Simulation summary

With optB88-vdW, we obtain for a neutral B-on-C antisite defect (site 2 of 2) in LaYBC2 in I4mm (25-atom cell, chemical potentials of the pure elements) (remark: doubtful: it includes the strain energy of another functional's geometry) a defect formation enthalpy ΔH_f of 0.4 eV. With HSE06 hybrid DFT, we obtain for a neutral Br-site vacancy in MoOBr4 in I4 (30-atom cell, chemical potentials of the pure elements) (remark: doubtful: it includes the strain energy of another functional's geometry) a defect formation enthalpy ΔH_f of 0.6 eV. Calculations on a neutral Co vacancy (site 3 of 4) in Zr3Co8Ni in Cm (36-atom cell, from the pure elements) with r2SCAN meta-GGA yield a defect formation enthalpy ΔH_f of 2.0 eV. With DFT (PBEsol), we obtain for a neutral Sc vacancy in C15 ScAl2 in Fd-3m (24-atom cell, Sc-rich) a defect formation enthalpy ΔH_f of 2.6 eV. With r2SCAN+rVV10, we obtain for a neutral Zr vacancy (site 2 of 2) in Zr2TiNb3N6 in P3m1 (48-atom cell, from the pure elements) a defect formation enthalpy ΔH_f of 3.2 eV. Calculations on a neutral W-site vacancy (site 3 of 3) in Hf3Ti2W3C4 in P3m1 (48-atom cell, chemical potentials of the pure elements) with DFT (PBEsol) yield a defect formation enthalpy ΔH_f of 2.3 eV. With r2SCAN meta-GGA, we obtain for a neutral C-site vacancy (site 2 of 2) in Nb2CN in P3m1 (32-atom cell, chemical potentials of the pure elements) a defect formation enthalpy ΔH_f of 1.3 eV. With PET-OMAD-S+D3(BJ) (machine-learned potential), we obtain for a neutral Sc-site vacancy in Sc2GaAl2N5 in R-3m (40-atom cell, chemical potentials of the pure elements) a defect formation enthalpy ΔH_f of 9.4 eV. With r2SCAN meta-GGA, we obtain for the neutral Cu self-interstitial in ScCuSnS3 in P2_1/m (36-atom cell, chemical potentials of the pure elements) a defect formation enthalpy ΔH_f of 1.1 eV. Calculations on a neutral Si-site vacancy (8-fold site) in Sc3Si5 in P1 (32-atom host supercell, Si-rich regime) with DFT-LDA (remark: doubtful: it includes the strain energy of another functional's geometry) yield a defect formation enthalpy ΔH_f of 1.3 eV. Calculations on a neutral Mo-site vacancy (site 3 of 3) in ZrMo3S7Te in P3m1 (36-atom cell, chemical potentials of the pure elements) with vdW-DF2 (remark: doubtful: it includes the strain energy of another functional's geometry) yield a defect formation enthalpy ΔH_f of 5.3 eV. Calculations on a neutral Mg-on-Zn antisite defect in MgZnSSe in P6_3mc (32-atom cell, chemical potentials of the pure elements) with HSE06 hybrid DFT (remark: doubtful: it includes the strain energy of another functional's geometry) yield a defect formation enthalpy ΔH_f of -1.0 eV. With DFT-LDA, we obtain for a neutral Te-site vacancy in Zr2N2Te in P-3m1 (30-atom cell, chemical potentials of the pure elements) (remark: doubtful: it includes the strain energy of another functional's geometry) a defect formation enthalpy ΔH_f of 2.3 eV. Calculations on a neutral N interstitial in Pt2PdSi4 in R-3m (28-atom cell, from the pure elements) with SOGGA (remark: doubtful: it includes the strain energy of another functional's geometry) yield a defect formation enthalpy ΔH_f of 0.7 eV. Calculations on the neutral Y self-interstitial in YCoBN in P4/nmm (32-atom cell, chemical potentials of the pure elements) with HSE06 hybrid DFT (remark: doubtful: it includes the strain energy of another functional's geometry) yield a defect formation enthalpy ΔH_f of 8.7 eV. With r2SCAN meta-GGA, we obtain for a neutral Ti-on-Ir antisite defect in Ti3Ir2Ge3 in P-62m (24-atom cell, chemical potentials of the pure elements) a defect formation enthalpy ΔH_f of 1.9 eV. Calculations on a neutral Pd-site vacancy (site 2 of 3) in Ca4RhPd3 in P4/mmm (32-atom cell, chemical potentials of the pure elements) with HSE06 hybrid DFT (remark: doubtful: it includes the strain energy of another functional's geometry) yield a defect formation enthalpy ΔH_f of 1.3 eV. Calculations on a neutral In-site vacancy (site 5 of 5) in In5GaP4Sb2 in P3m1 (36-atom cell, chemical potentials of the pure elements) with r2SCAN meta-GGA yield a defect formation enthalpy ΔH_f of 1.8 eV. With r2SCAN meta-GGA, we obtain for a neutral Si-on-Ge antisite defect (site 5 of 12) in Ge3Si in Cm (64-atom host supercell, Si-rich regime) a defect formation enthalpy ΔH_f of 0.0 eV. With r2SCAN+rVV10, we obtain for a neutral Cu interstitial defect in cubic potassium bismuthide (32-atom host supercell, K-rich regime) (remark: doubtful: it includes the strain energy of another functional's geometry) a defect formation enthalpy ΔH_f of 2.0 eV. With SevenNet-l3i5 (machine-learned potential), we obtain for a neutral Ta-site vacancy (site 2 of 3) in Ta3Nb2TiC6 in P1 (24-atom cell, chemical potentials of the pure elements) a defect formation enthalpy ΔH_f of 4.7 eV. Calculations on a neutral Ge-on-Ga antisite defect in Ga6Ge5 in R-3c (44-atom host supercell, Ga-rich regime) with DFT (PBEsol) (remark: doubtful) yield a defect formation enthalpy ΔH_f of 0.5 eV. With r2SCAN meta-GGA, we obtain for a neutral Al-site vacancy (next to 4 Ag and 8 Al) in AgAl in C2/m (24-atom host supercell, Ag-rich regime) a defect formation enthalpy ΔH_f of 0.8 eV. Calculations on a neutral Ti vacancy (6-fold site) in HfTi2VO8 in Cm (36-atom cell, from the pure elements) with r2SCAN+D3(BJ) (remark: doubtful: it includes the strain energy of another functional's geometry) yield a defect formation enthalpy ΔH_f of 10.6 eV.